Computed values

With DFT-r2SCAN, we obtain for Ag5Au3 [Cmmm] a N(E_F) including spin-orbit coupling of 0.24 per eV per atom. With DFT-r2SCAN, we obtain for Hf12In3Mg [P4/mmm] a N(E_F) including spin-orbit coupling of 0.86 per eV per atom. Calculations on Hf5P6 [C2/m] with DFT-r2SCAN yield a N(E_F) including spin-orbit coupling of 0.29 per eV per atom and a cohesive energy with SOC of 5.88 eV atom⁻¹. With DFT-r2SCAN, we obtain for NO2SrW [P1] a N(E_F) including spin-orbit coupling of 0.17 per eV per atom. With DFT-r2SCAN, we obtain for Hf4N4Ta [I4/m] a N(E_F) including spin-orbit coupling of 0.27 per eV per atom and a cohesive energy with SOC of 7.27 eV atom⁻¹. With DFT-r2SCAN, we obtain for Au8CaIn2 [C2/m] a N(E_F) including spin-orbit coupling of 0.25 per eV per atom. With DFT-r2SCAN, we obtain for Sc3Ni8Pt [R3m] a N(E_F) including spin-orbit coupling of 0.69 per eV per atom and a cohesive energy with SOC of 4.96 eV atom⁻¹. Calculations on AuGe2Pd [P-3m1] with DFT-r2SCAN yield a N(E_F) including spin-orbit coupling of 0.29 per eV per atom. With DFT-r2SCAN, we obtain for AuGe3La4 [Pmm2] a N(E_F) including spin-orbit coupling of 0.53 per eV per atom. With DFT-r2SCAN, we obtain for Rh6TaZn5 [Cmmm] a N(E_F) including spin-orbit coupling of 0.36 per eV per atom and a cohesive energy with SOC of 4.45 eV atom⁻¹. Calculations on CoLaRhSn2 [P4/nmm] with DFT-r2SCAN yield a N(E_F) including spin-orbit coupling of 0.52 per eV per atom. With DFT-r2SCAN, we obtain for FeHf4Pd15 [P4/mmm] a N(E_F) including spin-orbit coupling of 0.09 per eV per atom.